Calculated properties

polar orthorhombic (Pca21) Hf0.5Zr0.5O2 with Ba on 3.12% of the cation sites and compensating vacancies on 1.56% of the O sites (Zr16Hf15BaO63 SQS supercell, one configuration, matched to the polar phase's (001) plane at -1% biaxial strain, own lowest-energy orientation) was studied in r2SCAN+rVV10, where its effective coordination number of Ba equals 7.0, its mean Ba bond length equals 2.588 angstrom, its effective coordination number of Hf equals 6.7, its mean Hf bond length equals 2.122 angstrom, its effective coordination number of Zr equals 6.6 and its mean Zr bond length equals 2.136 angstrom.